DFT results

According to PBE+D3, an atomically thin sheet of tetragonal BaSnF₄ (1L) has a cleaving energy of 0.3 J/m2.
According to r2SCAN+rVV10, the NiNbO₄ (001) surface (space group P2/c, #13) (5.0 Å thick film) (remark: doubtful: it includes the strain energy of another functional's geometry) has a surface energy γ of 1.3 J/m2.
According to DFT-PBEsol, a neutral Si-site vacancy (V_Si) (site 1 of 4) in Hf₂ZrTiSi₄ (space group Pm, #6) (32-site supercell) has a near-Fermi-level density of states (DOS, window half-width ≈ 0.4 eV) of 0.462 states/eV per atom.
According to DFT-r2SCAN, Li₇Sn₂ (space group Cmmm, #65) has a near-Fermi-level density of states (DOS, window half-width ≈ 0.4 eV) of 0.143 states/eV per atom.
According to DFT-PBEsol, zircon-type HfSiO₄ has a density ρ of 7.003 g/cm³, a ⟨dNN⟩ of 1.710 Å, a c-axis lattice parameter of 5.961 Å and an average bond length from Hf to its 8 closest atoms of 2.176 Å. When it is measured, the density is 7 g/cm³ (hafnon, zircon type) and a = 6.57, c = 5.96 Å (hafnon).
At the DFT-r2SCAN level, the (100) surface of MgZn4S5 (space group Imm2) (3.8 Å film) shows a ⟨dNN⟩ of 2.258 Å, a height difference between the highest and lowest nuclei in the film of 2.484 Å and a shortest interatomic distance of 2.238 Å.
At the PET-MAD-S 1.6 (machine-learned potential) level, In₄GaP₃Sb₂ (space group R3m, #160) shows an average volume per atom of 28 A^3/atom.
According to DFT-r2SCAN, a neutral Sc-site vacancy (V_Sc) (site 2 of 2) in LaSc₃N₄ (space group Cmmm, #65) (32-atom cell, chemical potentials of the pure elements) (remark: doubtful: it includes the strain energy of another functional's geometry) has a ΔEf of 10.0 eV.